compound & case & method & remark & binding energy (positive if bound) relative to a free N atom (charge +1 before and after) [eV] & binding energy (positive if bound) relative to a free N atom (charge 0 before and after) [eV] & binding energy (positive if bound) relative to a free N atom (Fermi level at the CBM of amorphous InGa3Zn2O8) [eV] \\
\hline
an O vacancy with added N near the interface of amorphous HfO2 on amorphous InGa3Zn2O8 & 1.4 Å into the amorphous InGa3Zn2O8 from interface 1 & HISS & one site in one model; includes a wider rearrangement of the stack; not checked against measurements & 3.76 & 2.34 & 3.42 \\